RPBE//rev-vdW-DF2 predicts that Rh(acac)3* ⟶ Rh(CH$_{3}$C(O)CHC(CH$_{2}$)O)(acac)2* + H* over Rh(211) at a precoverage of 5.6 NH nm⁻² (1.78 nm² cell, acac: acetylacetonate) (remark: the reactant is unbound in this method, so this means little) has an intrinsic activation energy of the surface step, from the adsorbed reactant of 1.37 eV.

optB88-vdW//rev-vdW-DF2 predicts that the reaction Ir(CH2CHCH2)3* → Ir(CH2CHCH2)2(CH2CCH2)* + H* on Ir(111) precovered with 1.9 CH2CHCH2 per nm² (1.61 nm² cell) (remark: the same calculation in rev-vdW-DF2 missed its lab check on clean surfaces' barriers) has an intrinsic activation energy of the surface step, from the adsorbed reactant of 0.50 eV.

rev-vdW-DF2 predicts that the bond-breaking step HCOOH* → HCOO* + hydrogen adatom on ruthenium (0001) with a preadsorbed CH$_{3}$ density of 5.9 nm⁻² (slab area 1.02 × 10⁻¹⁴ cm² per cell) (remark: this method missed its lab check on clean surfaces' barriers) has an intrinsic activation energy of the surface step, from the adsorbed reactant of 0.14 eV, a reverse activation barrier from the separately adsorbed products of 1.45 eV and a TS energy shift, covered minus clean surface, gas-referenced of -0.04 eV.

rev-vdW-DF2 predicts that the elementary step *N$_{2}$H$_{4}$ → 2 *NH$_{2}$ on Mo(110) in the presence of 1.8 preadsorbed CH$_{2}$CHCHCH$_{2}$ species per nm² (slab area 1.12 × 10⁻¹⁴ cm² per cell) (remark: this method missed its lab check on clean surfaces' barriers; the layer has a lower arrangement that the search missed) has an intrinsic activation energy of the surface step, from the adsorbed reactant of 0.27 eV, a reverse activation barrier from the separately adsorbed products of 3.34 eV and a TS energy shift, covered minus clean surface, gas-referenced of 0.32 eV.